Formula & Symmetry & Case & Method & Remark & Result \\
\hline
C2H4_ad → 2 CH2_ad on Ir(211) & - & - & r2SCAN+rVV10//rev-vdW-DF2 & the same calculation in rev-vdW-DF2 missed its lab check & activation energy from the adsorbed reactant 1.05 eV; transition-state energy referenced to the vapour-phase reactant -1.22 eV \\
gas-phase dissociation SiF(OMe) → SiF + OCH3 & - & - & PBE0-D3(BJ)//ωB97X-D3(BJ) & not checked against measurements & energy required to break the bond at T = 0 K 4.73 eV \\
amorphous InGaZnO_x (In/Ga/Zn molar ratio 2/1/1) & - & In atom (with a share of the trapped electrons; neighbours O at 2.12, 2.20, 2.27, 2.31 and 2.48 Å; nearest metal In at 2.91 Å; 4.33 Å from the defect) at interstitial H (charge -1; as a hydroxyl; nearest metals Zn at 2.1 Å, Zn at 2.3 Å, Ga at 2.3 Å, In at 2.7 Å and In at 3.0 Å) & r²SCAN & a learned potential made the glass; it may ionize in a larger cell; metals trap two of the electrons, and in HSE06 such forms are almost never as stable as charge +1 & s-electron gain inside the atomic sphere vs. the same atom with no defect 0.16 \\
the aqueous equilibrium [NbO(OH)3(H2O)2] + NH2OH ⇌ [NbO(NH2OH)(OH)3(H2O)] + H2O & - & ligand, in any protonation state: hydroxylamine & DLPNO-CCSD(T)/CBS//B3LYP-D4 plus ωB97M-V/SMD solvation with no outer waters & not checked against measurements, and ωB97M-V/SMD's mean absolute error on binding constants is 8.1 log units & base-10 logarithm of the equilibrium constant at 25 °C 2.7 \\
methylated amorphous SiO2 (a model of SiOCH), with 2.8 Si-CH3 and 1.4 OH per nm² & - & reaction [C10H22Si]H* + RuO4 → [C10H22Si]ORuO2(OH)* at a full inhibitor layer of (dimethylamino)dimethyl(octyl)silane (bound by SiMe2(nOct)(NMe2) + H* → SiC10H23* + C2H7N; 0.7 per nm²), 1.45 nm² cell & r2SCAN+rVV10 & one patch of a glass that a learned potential made; the slab may have a lower form & d_TS(H–O), reacting atoms 1.13 Å; d_TS(C–O), reacting atoms 2.47 Å; d_TS(C–H), reacting atoms 1.47 Å \\
gas-phase dissociative electron attachment e⁻ + ZrF4(thf) → ZrF3(thf)⁻ + F & - & thf: tetrahydrofuran & ωB97M-V//ωB97X-D3(BJ) & not checked against measurements & thermodynamic energy threshold E_thr at 0 K 6.39 eV \\
Hf substituting for one Cu atom in the first layer of the Cu(110) surface & - & - & rev-vdW-DF2 & - & Hf height above the topmost atoms of the clean surface 0.26 Å; displacement Δr of Hf from its nominal lattice site 0.26 Å; shortest Hf–Cu distance 2.62 Å; QTAIM charge of Hf 1.20 e; Δr_max (host atoms) 0.05 Å \\
CoAl & Pm-3m, No. 221 & freestanding 4.99-nm-thick (110)-oriented thin film, 25 monolayers, 300 K, transport along [001], projected onto atomic spheres & PBEsol & - & fraction of the ballistic conductance carried by layer 1 from the top (Al/Co) 8.4 %; fraction of the ballistic conductance carried by layer 2 from the top (Al/Co) 4.4 %; fraction of the ballistic conductance carried by layer 3 from the top (Al/Co) 3.5 %; fraction of the ballistic conductance carried by layer 4 from the top (Al/Co) 3.2 %; fraction of the ballistic conductance carried by layer 5 from the top (Al/Co) 3.5 %; fraction of the ballistic conductance carried by layer 6 from the top (Al/Co) 3.5 % \\
HF2⁻-mediated Si–N bond breaking in the Si(NHSiH3)(NH2)2-NHSiH3 cluster model of silicon nitride in water & - & plus 3 explicit H2O, etchant conc. 1 M, proceeding associatively & ωB97M-V/C-PCM//B3LYP-D4 & this method missed its lab check & ΔG of the reactant complex vs. separated reactants (25 °C) 37.6 kJ/mol; ΔG‡(TS1) vs. separated reactants (Si–F formation, 25 °C) 48.4 kJ/mol; G(first intermediate, adduct) − G(separated reactants) at 25 °C -12.6 kJ/mol; Gibbs free energy of TS2 (2 H transfers) relative to the separated reactants at 25 °C 50.0 kJ/mol; ΔG(IM2) relative to isolated reactants (adduct, T = 25 °C) 47.9 kJ/mol; free energy of adduct intermediate IM3 with respect to the isolated reactants at 25 °C 53.3 kJ/mol \\
monoclinic HfO2 & P21/c, No. 14 & magnesium incorporated on the hafnium sublattice next to the oxygen vacancy, charge -1, spin 1/2, on the O site with 3 Hf at a mean 2.08 Å, about C1 symmetry, nucleus: Hf with 7 O at 2.05 to 2.25 Å, 3.38 Å from the atom with the most spin & r2SCAN on HSE06 geometries & - & net unpaired spin inside the atomic Voronoi polyhedron 0.008 electrons \\
amorphous InGaZnO_x (In/Ga/Zn molar ratio 4/1/1) & - & Zn atom (bonded to 4 O at 1.92 to 2.14 Å), defect-free, melt-quenched sample 2 & LAK on r2SCAN geometries & such values missed their lab check; a learned potential made the glass; the sign means little, as η is near 1 & electric quadrupole interaction constant C_Q(⁶⁷Zn) 34.7 MHz \\
OH-terminated amorphous Al2O3 (7.2 OH nm⁻²) & - & reaction [C3H7O]* + MoCl5 → Cl* + [C3H7O]MoCl4 at a full inhibitor layer of isopropanol (bound by iPrOH + OH* → C3H7O* + H2O; 3.6 per nm²), less one molecule per cell,, 1.11 nm² supercell & r2SCAN+rVV10 & an unconfirmed saddle; one patch of a glass that a learned potential made; the slab has a lower form & net Bader charge of the reacting Al atom at the TS 2.58 e; net Bader charge of the reacting O atom at the TS -1.10 e; net Bader charge of the reacting Mo atom at the TS 2.22 e; net Bader charge of the reacting Cl atom at the TS -0.68 e \\
splitting of surface-bound SiH2Br into surface-bound SiH2 and one bromine adatom on the molybdenum/silicon-terminated (110) face of tetragonal MoSi2 & - & - & r2SCAN+rVV10//rev-vdW-DF2 & not checked against measurements & reaction energy relative to isolated adsorbed species, without coadsorbate interactions -0.63 eV \\
gaseous In(NHMe) & - & name: (methylamido)indium & CCSD(T)//ωB97X-D3(BJ) & not checked against measurements; more diffuse functions might bind the anion more & adiabatic electron affinity 0.10 eV; vertical detachment energy of the anion 0.09 eV \\
4H-SiC & - & carbon-on-silicon antisite defect next to fluorine incorporated on the carbon sublattice, 4H polytype, charge 0, Cs symmetry, local vibrational mode: the only one, mostly of atoms other than the defect's C and F, in a phonon gap & HSE06 at r2SCAN's lattice & its lab check passed, but had no case like this & harmonic vibrational frequency 692 cm-1 \\
SiBrCl adsorbed on the Si-terminated TaSi2(10-12) surface & - & - & rev-vdW-DF2 & - & net QTAIM charge on the adsorbate -0.20 e; ΔWF on adsorption, 1.53 nm² per adsorbate 0.23 eV; highest unscaled harmonic adsorbate frequency ω_max 505 cm-1 \\
cyclo[C(CCH2)CHCHCHCH] adsorbate on the Ru/Si-terminated (110) facet of RuSi (CsCl type) & - & - & rev-vdW-DF2 & this method missed its lab check on binding energies & Gibbs adsorption energy within the harmonic approximation at 200 °C and 10 Pa -1.03 eV; Gibbs adsorption energy within the harmonic approximation at 300 °C and 10 Pa -0.71 eV; Gibbs adsorption energy within the harmonic approximation at 400 °C and 10 Pa -0.38 eV \\
the gas-phase reaction [In(NH2)]2 → 2 In(NH2) & - & - & ωB97M-V//PBE0-D3(BJ) & not checked against measurements & dissociation enthalpy at 298 K 116.3 kJ/mol; Gibbs free energy of reaction at 298 K and 1 bar 67 kJ/mol; Gibbs free energy of reaction at 500 K and 1 bar 33 kJ/mol; Gibbs free energy of reaction at 700 K and 1 bar 0.0 kJ/mol \\
gaseous LiH & - & name: lithium hydride & ωB97X-D3(BJ) & - & Li Hirshfeld charge 0.42 e; H Hirshfeld charge -0.42 e \\
Br(ads) on H-precovered Ru(0001) (fcc-site H, θ_H = 1 ML) & - & coverage of 0.99 × 10¹⁴ cm⁻² & r2SCAN+rVV10 & a bond of the surface opens & deformation energy of the surface 0.94 eV; interaction energy of the strained adsorbate and surface in the distortion/interaction analysis -3.37 eV; E_ads,nl (nonlocal dispersion part of the adsorption energy) -0.25 eV; ZPE change on adsorption 0.02 eV; highest harmonic ν̃ of the adsorbate 186 cm-1 \\
2L InSe in the parallel AbbA BccB structure & - & strain: -1% biaxial, stacking order: bottom → top, anions: uppercase & rev-vdW-DF2 with spin-orbit coupling & not checked against measurements & computed bandgap energy 1.08 eV \\
Langmuir–Hinshelwood step cyclo[CCCCHCH(O)CH](a) + O(a) → cyclo[CCCCCH(O)CH](a) + OH(a) over Mo(110) & - & - & r2SCAN+rVV10//rev-vdW-DF2 & not checked against measurements & reaction energy relative to isolated adsorbed species, without coadsorbate interactions 0.90 eV \\
reaction [Ge(OH)(H2O)3]⁺ ⇌ [Ge(OH)2(H2O)] + H2O + H⁺ in aqueous solution & - & - & DLPNO-CCSD(T)/CBS//B3LYP-D4 plus ωB97M-V/SMD solvation with no outer waters and a literature proton hydration energy & the same calculation in ωB97M-V/SMD missed its lab check; the method's mean absolute error on like measurements is 4.4 log units & pKa value at 25 °C -4.0 \\
N occupying the oxygen site in underdense a-InGaZnO4 (ρ = 5.53 g cm⁻³) & - & oxygen site, original nearest neighbors: Ga 1.86 Å, Zn 1.96 Å, In 2.11 Å & HISS & a learned potential made the glass; not checked against measurements, and a related check on crystals missed; a single hole may be bound too weakly; one site in one model & U_eff 0.64 eV \\
YPd2O4 & I41/a, No. 88 & r2SCAN-relaxed structure & LAK + Boltzmann transport with a constant mean free path & not checked against measurements & relative resistivity change in a transverse magnetic field (orbital effect, averaged over three axes, B times mean free path of 100 T nm) 0.77 %; relative resistivity change in a transverse magnetic field (orbital effect, averaged over three axes, B times mean free path of 1000 T nm) 22 %; ordinary (orbital) longitudinal magnetoresistance averaged over three axes at a field–mean-free-path product of 100 T nm 0.56 %; ordinary (orbital) longitudinal magnetoresistance averaged over three axes at a field–mean-free-path product of 1000 T nm 12 % \\
an isolated pair of neutral Zn and Se atoms & - & lowest electronic state found, spin-unrestricted & scalar-relativistic MP2 & unlike r2SCAN's & net number of unpaired electrons at 0.5 Å 0.00 \\
pristine NiSi(010) in the Pnma setting with b as the smallest lattice parameter & - & I atom (bonded to 2 Ni of the surface) of reacted SiH2I2 (split into SiH2 (on Ni and Si), I (on Ni) and I (on Si)), coverage 0.89 × 10¹⁴ cm⁻² & r2SCAN ΔSCF on r2SCAN+rVV10 geometries & its lab check passed, but had no case like this; the thin slab distorts; the surface is metastable, as it has a lower form; other products may be lower & I 3d5/2 core-level binding energy relative to E_F (calibrated against one experimental peak) 619.25 eV \\
insertion CuCl(g) + SiH2(g) → Cu(SiH2Cl)(g) & - & - & r2SCAN-D4//ωB97X-D3(BJ) & the same calculation in ωB97M-V missed its lab check on transition metals' reaction enthalpies & Δ_rH(298 K) -288.7 kJ/mol \\
the gas-phase dissociation SnHI → SnI + H & - & - & r2SCAN-D4//ωB97X-D3(BJ) & not checked against measurements & energy required to break the bond at T = 0 K 2.41 eV \\
Mo single atom + V_S(top) in free-standing 1T-PtS2 monolayer & - & - & RPBE on r2SCAN+rVV10 geometries & the same calculation in r2SCAN+rVV10 missed its lab check; a lower state that displaces an atom of the sheet isn't counted & binding energy at the global-minimum site with respect to the free atom, positive if bound 3.65 eV; energy of the lowest-energy site referenced to the adatom on the pristine sheet -1.85 eV \\
amorphous InGaZnO_x (In/Ga/Zn molar ratio 2/1/3) & - & Ga atom (bonded to 4 O at 1.84 to 1.90 Å), defect-free, melt-quenched sample 2 & r2SCAN with semicore states & such values missed their lab check; a learned potential made the glass & ⁷¹Ga NMR quadrupolar coupling parameter C_Q -8.9 MHz \\
N DB with two Si back bonds near the Si2N2O/(001) Si interface & - & d_int = 0.4 Å (in a-Si2N2O, from interface #1) & HISS & one site in one model; one charge is only metastable; the defect moves or rebonds away from this site; a nearby site is lower; a lower state of another sort isn't counted; the same calculation in HSE06 missed its lab check & 0/-1 CTL with respect to the VBM of Si 1.94 eV \\